| compound | theory | remark | work of separation [J/m²] |
|---|---|---|---|
| Ag(111) (Fm-3m)/RbLuO2(0001) (R-3m) interface | r2SCAN+rVV10 | this method failed a lab check: work of separation | 0.431 |